compound & space group & system & functional & remark & highest Γ-point phonon frequency [cm-1] \\
\hline
lead cadmium sulfide Pb$_2$CdS$_3$ & P$\bar{3}$m1 & - & GGA-PBEsol & without LO-TO splitting & 244 \\
Ba2CdO3 & C2/c & - & MACE-MPA-0 (machine-learned potential) & without LO-TO splitting & 488 \\
lithium silver gallium sulfide LiAgGa$_2$S$_4$ & I$\bar{4}$2m & +2.4% biaxial (001) strain at constant perpendicular cell length & r²SCAN & without LO-TO splitting & 353 \\
magnesium copper tin telluride MgCu$_2$SnTe$_4$ & P$\bar{4}$2m & - & PET-OMat-S (machine-learned potential) & without LO-TO splitting & 268 \\
Y-Zn-Ga compound YZn$_2$Ga$_2$ & I4/mmm & - & HSE & without LO-TO splitting & 259 \\
TaNbAl6 & P4/mmm & - & HISS & without LO-TO splitting & 372 \\
hafnium cobalt nitride Hf$_2$CoN & Cmcm & - & GGA-PBEsol & without LO-TO splitting & 507 \\
ZrSi2C3 & Pmm2 & - & GGA-PBEsol & without LO-TO splitting & 802 \\